compound & space group & method & highest spin moment of any atom [μ_B] \\
\hline
MnAs$_{2}$PO$_{9}$ & C2/c & r2SCAN meta-GGA & 3.730 \\